First-principles data

Q: What does r2SCAN meta-GGA give for ZnAg2O2 (P43212)?
A: The enthalpy of formation is -0.73 eV atom⁻¹.

Q: What does r²SCAN+rVV10 give for C16H6AuCuF10N2 (P1)?
A: The enthalpy of formation is -0.47 eV atom⁻¹.

Q: What does r2SCAN meta-GGA give for BaScO3 (Pm-3m)?
A: The enthalpy of formation is -3.05 eV atom⁻¹.

Task: estimate the r2SCAN meta-GGA result for In2Mg2Ba (I4/mmm).
Answer: enthalpy of formation -0.42 eV atom⁻¹

Q: What does r²SCAN+rVV10 give for FrTlI2 (R-3m)?
A: The enthalpy of formation is -1.18 eV atom⁻¹.

Task: estimate the r²SCAN+rVV10 result for ScLa6Se8 (Fm-3m).
Answer: enthalpy of formation -2.22 eV atom⁻¹

Task: estimate the r2SCAN meta-GGA result for PuCs4F7 (C2/m).
Answer: enthalpy of formation -3.26 eV atom⁻¹

Task: estimate the r2SCAN meta-GGA result for Ag3ZnF8 (Cm).
Answer: enthalpy of formation -1.55 eV atom⁻¹